| Compound | Symmetry | Functional | Remark | Enthalpy of mixing ΔH_mix from the P-62m end members PdNiSi and IrNiSi [meV atom⁻¹] |
|---|---|---|---|---|
| orthorhombic Ni3PdIr2Si3 | No. 38 | r2SCAN+rVV10 | doubtful: it includes the strain energy of another functional's geometry | -6.763 |